{"compound": "MoW3Te7Se", "space_group": "Pm, No. 6", "method": "DFT (PBE)", "remark": "doubtful: it includes the strain energy of another functional's geometry", "E_mix (ref. W3MoTe8 and W3MoSe8, both Pm) [meV atom⁻¹]": 21.22}